We ran CCSD(T)//ωB97X-D3(BJ) on the electron-induced dipolar dissociation of gaseous GaH2I into H⁻ and GaHI⁺ (remark: not checked against measurements) and found that its thermochemical threshold energy at 0 K is 9.71 eV.
When titanium cluster (n = 6) on a bare alpha-phase Al2O3(0001) substrate (non-reacted adsorption configuration) is calculated with rev-vdW-DF2 (remark: the same calculation in r2SCAN+rVV10 missed its lab check; the flat form isn't level), the energy of the heaped or upright form less the flat-lying form is -0.04 eV.